{"formula": "SrS3", "sg": "Aea2", "case": "-2.4% biaxial strain in the (001) plane", "xc": "GLLB-SC", "mean electron effective mass [electron masses]": 0.84}
{"formula": "Zn4HgTe5", "sg": "No. 160", "case": "uniaxial [0001] strain of +1%", "xc": "r²SCAN", "mean electron effective mass [electron masses]": 0.08}